- cubic boron arsenide, substitutional Bi impurity at the B site, net magnetization 0 μB (q = +2), 1 μB (q = +1): r2SCAN (remark: such values missed their lab check) PL band width W(0 K) for electron capture by the +2 state 0.12 eV, emission bandwidth at 0 K for hole capture by a center of charge +1 0.12 eV